{"compound": "TlSbAs4S2", "space_group": "Pc", "method": "DFT-HSE06", "calculated band gap [eV]": 1.27}
{"compound": "cubic perovskite PbGeO3", "method": "DFT-HSE06", "calculated band gap [eV]": 0.86, "measured": "PbGeO3 (phase not stated): optical gap = 3.94 eV (powder, nanostructure, flower-like microstructures of nanorods 100-300 nm wide, optical absorption edge)"}